α-Al2O3 in R-3c, C on Al's site next to Mg on Al's site, charge +1, spin 1/2, about C1 symmetry, nucleus: O with 2 Al at 1.82 to 1.91 Å and 1 Mg at 1.96 Å, with the most spin by PBEsol on HSE06 geometries => isotropic ¹⁷O hyperfine coupling a -24.8 MHz, axial ¹⁷O hyperfine coupling b (A∥ = a + 2b) -94.3 MHz, quadrupole coupling eQVzz/h of ¹⁷O -9.91 MHz, net spin on the atom (in its Voronoi cell) 0.617 electrons
amorphous phase of As2Se3, reaction As-Se + NH3 → As-NH2 + H-Se of one molecule with one As-Se bond, one scissile bond of 2.46 Å selected for a low-lying transition state, with 3 Se around the target As and 2 As around the leaving Se, whose other bond is at 91° to it by transition-state theory on r2SCAN+rVV10 (remark: not checked against measurements; a learned potential made the glass; no tunnelling or back reaction) => log10 of the prefactor in s⁻¹ (including the zero-point term, 25 °C) 13.9, log10 of the rate constant in s⁻¹ (once the molecule is beside the bond, 400 °C) 5.1, log10 of the rate per bond in s⁻¹ (in equilibrium with the gas at 1 bar, 400 °C) 0.3, log10 of the prefactor in s⁻¹ (including the zero-point term, 400 °C) 12.5, log10 of the rate constant in s⁻¹ (once the molecule is beside the bond, 900 °C) 7.9, log10 of the rate per bond in s⁻¹ (in equilibrium with the gas at 1 bar, 900 °C) 2.5
clean β-Ga2O3(010) slab, surface Ga atom (bonded to 3 O, and to Cl of the adsorbate; 0.2 Å below the adsorbate-free surface's top heavy atom) beside intact adsorbed HfCl4, surface concentration Γ = 0.73 nm⁻² by HSE06 ΔSCF on r2SCAN+rVV10 geometries (remark: its lab check passed, but had no case like this; the surface is metastable, as it has a lower form; its calibration, in a metal, may not carry over; at best metastable, as a reacted form is lower; a bond of the surface opens) => core-level Ga 2p3/2 binding energy (from the vacuum level of the adsorbate-free surface, calibrated to one measured line) 1123.46 eV
Co in Fm-3m, step along [011] on the (100) surface, unreconstructed, one layer high, from the vicinal (5 -1 1) surface with terraces 6.1 Å wide by LDA on rescaled PBEsol geometries (remark: such dipoles came out smaller than the few measured ones) => step dipole moment per period (positive if it lowers the work function) 0.080 D
amorphous In-Ga-Zn oxide (In:Ga:Zn = 2:3:1), Ga atom (bonded to 4 O at 1.82 to 1.97 Å), defect-free, quenched sample 6 by r2SCAN with semicore states (remark: such values missed their lab check; a learned potential made the glass) => quadrupole coupling C_Q of ⁷¹Ga 28.4 MHz
WSe2 multilayer of 6 layers in AbA CaC AbA CaC AbA BcB order, sites labeled bottom to top, uppercase for anions and lowercase for cations by HSE06 on r2SCAN+rVV10 geometries (remark: not checked against measurements) => share of the valence band maximum on layer 6 from the bottom 6 %, conduction band minimum relative to the vacuum above (at 0.56 of the way from Γ to K) -3.675 eV, share of the conduction band minimum on layer 1 from the bottom 6 %, share of the conduction band minimum on layer 2 from the bottom 21 %, share of the conduction band minimum on layer 3 from the bottom 26 %, share of the conduction band minimum on layer 4 from the bottom 29 %
amorphous Ga-Zn oxide (Ga:Zn = 1:5), Zn atom (bonded to 4 O; 4.00 Å from the defect) at interstitial H (charge -1; as H on metal; nearest metals Zn at 1.6 Å, Zn at 1.7 Å, Zn at 2.7 Å, Zn at 2.9 Å and Zn at 3.0 Å) by r²SCAN (remark: not checked against measurements; a learned potential made the glass; usually not the lowest form at this charge; includes a lasting rearrangement of the glass; without the cell's charged background, about 0.2 eV higher per unit of positive charge; with the core hole its sign may differ) => initial-state Zn 1s binding-energy shift (relative to its element's mean in the defect-free film) -0.63 eV, initial-state Zn 1s binding-energy shift (relative to the same atom without the defect) -0.45 eV
lone Na atom on unsupported monolayer 1H-MoS2 with one S vacancy on the upper face, under 6% in-plane biaxial tension by RPBE on r2SCAN+rVV10 geometries (remark: not checked against measurements) => barrier to pass through the sheet from where it lands (from above) 3.82 eV, barrier to pass through the sheet from where it lands (from below) 3.68 eV
polar orthorhombic hafnium(IV) oxide in Pca21, Si–O complex (Si_Hf–O_i), charge +2, at a 3-fold site of O, C1 symmetry, atom: the defect's O with the longer distance to its nearest O, with 1 O, 1 Si and 2 Hf as neighbours by r²SCAN => single-atom (Einstein) wavenumber (stiffest axis, with all other atoms held) 650 cm-1, single-atom (Einstein) wavenumber (middle axis, with all other atoms held) 590 cm-1, single-atom (Einstein) wavenumber (softest axis, with all other atoms held) 383 cm-1
gallium zinc oxide (amorphous, 2 Ga per 1 Zn), Ga atom (bonded to 5 O; 3.19 Å from the defect) at interstitial H (charge -1; as H on metal; nearest metals Zn at 1.6 Å, Ga at 1.8 Å, Ga at 2.9 Å, Zn at 3.1 Å and Zn at 3.2 Å) by HSE06 on r2SCAN geometries (remark: such values missed their lab check; a learned potential made the glass; usually not the lowest form at this charge) => quadrupole coupling C_Q of ⁷¹Ga -15.5 MHz
monolayer of MoS2, then modified (S replaced by 2 O: 2.9 per nm²), recoil ejection of SO2 from the surface, kick along the outward normal to the group SO2 as a whole with ligands that it shared with its neighbours, which has 1 S-O and 1 O-Mo bonds to the surface and whose S lies 0.87 Å below the highest atom, 1.40 nm² cell at 0 K by r2SCAN molecular dynamics (remark: not checked against measurements) => outward kinetic energy left to the SO2 once it has escaped (estimated after a recoil of 2.719 eV) 0.27 eV, outward kinetic energy left to the SO2 once it has escaped (estimated after a recoil of 4.531 eV) 1.89 eV
wurtzite aluminium nitride in P63mc, Ca–vacancy complex (Ca_Al–V_N), charge -1, spin 1/2, about C1 symmetry, nucleus: Al with 3 N at 1.88 to 1.94 Å, 3.17 Å from the atom with the most spin by PBEsol on HSE06 geometries => net spin on the atom (in its Voronoi cell) 0.122 electrons
single W adatom on uncoated NiAl(110) by transition-state theory on rev-vdW-DF2 with r2SCAN+rVV10's prefactor (remark: the same calculation in r2SCAN+rVV10 missed its lab check on barriers) => rate per path of hopping in the easiest direction (25 °C) 4.6e-05 s⁻¹, rate per path of hopping in the easiest direction (100 °C) 0.12 s⁻¹, rate per path of hopping in the easiest direction (250 °C) 930 s⁻¹, rate per path of hopping in the easiest direction (400 °C) 130000 s⁻¹
molybdenum hemicarbide (Mo2C) in Pbcn, S interstitial, a further low-energy defect structure, host C dislodged to an off-lattice position by S taking its site, 6 Mo and 1 C around the S atom, which lies 0.47 Å from the closest ideal C site by PBEsol on rescaled r2SCAN geometries (remark: not checked against measurements; the lowest interstitial has a host atom off its site, which may take a high barrier to reach) => relative energy (above r2SCAN's most stable site, which has S next to 6 Mo, host C displaced off the lattice sites; without zero-point energy) 0.03 eV
reaction Ru(C6H6)(chd)* → Ru(C6H6)* + chd* on Al-terminated RuAl(100) precovered with 16.1 H per nm², 1.61 nm² cell, chd: 1,3-cyclohexadiene by optB88-vdW//rev-vdW-DF2 (remark: the same calculation in rev-vdW-DF2 missed its lab check on clean surfaces' barriers; only an estimate, as no saddle converged) => activation barrier from the adsorbed reactant 2.77 eV, energy of the transition state relative to the gas-phase reactant 1.06 eV
the reaction SiH2I2* → SiHI2* + H* on Si-terminated TaSi2(10-12) precovered with 11.8 Si per nm², 1.53 nm² cell by rev-vdW-DF2 (remark: this method missed its lab check on clean surfaces' barriers) => activation barrier from the adsorbed reactant 0.46 eV, reverse activation barrier from the separately adsorbed products 1.60 eV, energy of the transition state relative to the gas-phase reactant -0.24 eV
H-capped Ge(100)-(2×1) dimer surface, one H per dimer atom, after F substitution of 0.8 H per square nanometre, 1.28 nm² surface cell by r2SCAN+rVV10 => number of broken back bonds in the cell 0
aqueous reaction of HF with Si(OH)3–NHSiH3 (a molecular model of silicon nitride) to cleave the Si–N linkage, 1 extra explicit H2O, 1 M etchant, associative mechanism by ωB97M-V/C-PCM//B3LYP-D4 (remark: this method missed its lab check) => Gibbs energy of the reactant complex relative to the separated reactants (25 °C) 23.3 kJ/mol, Gibbs energy of the first transition state relative to the separated reactants (Si-F forms, 25 °C) 65.5 kJ/mol, Gibbs energy of the intermediate relative to the separated reactants (adduct, 25 °C) -14.8 kJ/mol, Gibbs energy of the second transition state relative to the separated reactants (Si-N breaks, 25 °C) -14.8 kJ/mol, Gibbs energy of the product complex relative to the separated reactants (25 °C) -37.4 kJ/mol
amorphous Ga-Zn oxide (Ga:Zn = 1:1), O atom (bonded to 2 Ga and 2 Zn; to 2 Ga and 1 Zn without the defect; 3.05 Å from the defect) at an O vacancy holding one H (charge +1; as H on metal; the missing O was bonded to 2 Ga and 1 Zn; nearest metals Ga at 1.6 Å, Ga at 2.0 Å, Zn at 2.5 Å, Zn at 3.1 Å and Zn at 3.3 Å) by r²SCAN (remark: such values missed their lab check; a learned potential made the glass) => quadrupole coupling C_Q of ¹⁷O 3.23 MHz, field-gradient asymmetry η 0.28
bare TiN(100), surface Ti atom (bonded to 5 N, and to Si of the adsorbate; level with the adsorbate-free surface's top heavy atom) beside the adsorbed product of the step SiH2I2 → SiH2I* + I*, coverage 0.86 per nm² by r2SCAN ΔSCF on r2SCAN+rVV10 geometries (remark: its lab check passed, but had no case like this; the program warned about the relaxation's electronic state; the product may have lower forms) => core-level Ti 2p3/2 binding-energy shift (relative to the substrate's own line) 0.13 eV, initial-state part of the Ti 2p3/2 shift (relative to the substrate's own line) 0.11 eV, final-state (screening) part of the Ti 2p3/2 shift (relative to the substrate's own line) 0.02 eV
indium zinc oxide (amorphous, 1 In per 2 Zn), Zn atom (bonded to 4 O; 2.91 Å from the defect) at an O vacancy with one H 3.9 Å away (charge -1; as H on metal; the missing O was bonded to 1 In and 3 Zn; the metals nearest to the vacant site are In at 1.7 Å, Zn at 1.8 Å, In at 2.4 Å, In at 2.5 Å and Zn at 3.2 Å) by LAK on r2SCAN geometries (remark: such values missed their lab check; a learned potential made the glass; it may ionize in a larger cell; metals trap two of the electrons, and in HSE06 such forms are almost never as stable as charge +1; includes a lasting rearrangement of the glass) => quadrupole coupling C_Q of ⁶⁷Zn 18.9 MHz
Al2O3 on SiO2 (both amorphous), O atom (bonded to 2 Si at 1.60 to 1.61 Å with an angle of 150°; 2.4 Å from the defect's centre; 6.4 Å into the amorphous SiO2 from the other interface) at an O vacancy (charge 0; 5.9 Å into the amorphous SiO2 from the interface) in a stack by r2SCAN ΔSCF on HSE06 geometries (remark: atoms' shifts narrowly missed their lab check; one small model of the interface; includes this model's interface dipole) => core-level O 1s binding-energy shift (relative to the mean line inside the amorphous Al2O3 without the defect) 0.41 eV
CH3CH2I* → C2H5* + I* on Mo(110) precovered with 4.5 N(CH3)2/nm², surface cell area 1.12 nm² by harmonic transition-state theory on optB88-vdW//rev-vdW-DF2 (remark: the same calculation in rev-vdW-DF2 missed its lab check on clean surfaces' barriers; the program warned about an electronic state; the layer rearranges into a higher form than its reference, and a lower one may exist; the barrier may be too low, as DFT didn't follow the whole path) => log10 of the forward rate constant in s⁻¹ (200 °C) 12.7, log10 of the forward rate constant in s⁻¹ (300 °C) 12.8, log10 of the forward rate constant in s⁻¹ (400 °C) 12.9
(001) surface of rutile (P42/mnm) GeO2, Δμ(H2O) of -1.0 eV w.r.t. an isolated water molecule at 0 K, minimum-energy termination located by r2SCAN+rVV10 (remark: not checked against measurements) => water coverage 10.3 H2O per nm²